DFT results

In the lab, Al2CO (hexagonal, P63mc) at ambient pressure shows a refractive index of 2.11 (at 589 nm, in the basal plane). At the PBEsol level, aluminum monoxycarbide (No. 187) (at 9 GPa) shows a lowest optical phonon at the zone centre (negative if imaginary) of 310.9 cm⁻¹, a mean electronic relative permittivity of 5.168, a long-wavelength refractive index (mean over directions) of 2.273 and a birefringence (extraordinary less ordinary index) of 0.085.
According to PBEsol, InGa2Sb3 (I-4m2) (+2.4% biaxial strain in the (100) plane) has a lowest optical phonon at the zone centre (negative if imaginary) of 41.72 cm⁻¹.
According to PBE+D3(BJ), AuBr (P42/ncm) has a lowest optical phonon at the zone centre (negative if imaginary) of 21.71 cm⁻¹.
According to PET-OMat-S (machine-learned potential), CdPbS2 (No. 156) has a lowest optical phonon at the zone centre (negative if imaginary) of 24.51 cm⁻¹.
At the rev-vdW-DF2 level, Sn4C3Ge (No. 38) shows a lowest optical phonon at the zone centre (negative if imaginary) of 49.39 cm⁻¹.
At the PET-OMAD-S (machine-learned potential) level, Ga2AlPAs2 (No. 119) shows a lowest optical phonon at the zone centre (negative if imaginary) of 72.58 cm⁻¹.
At the Stillinger-Weber (force field) level, an isolated sheet of WMoS4 (-1% biaxial strain in its plane) shows a lowest optical phonon at the zone centre (negative if imaginary) of 142.4 cm⁻¹.
According to RPBE, In2GaSb3 (No. 156) has a lowest optical phonon at the zone centre (negative if imaginary) of 33.73 cm⁻¹.
At the r2SCAN level, Ge2SiC (No. 25) shows a lowest optical phonon at the zone centre (negative if imaginary) of 142.5 cm⁻¹.
According to PBEsol, Cd4SSeTe2 (Pm) (+1.5% biaxial strain in the (001) plane) has a lowest optical phonon at the zone centre (negative if imaginary) of 26.74 cm⁻¹.
According to AM05, Ir3Pb (No. 221) has a lowest optical phonon at the zone centre (negative if imaginary) of 71.93 cm⁻¹.
At the PBE level, β-MgPd3 (Pm-3m) (remark: doubtful) shows a lowest optical phonon at the zone centre (negative if imaginary) of 128.8 cm⁻¹.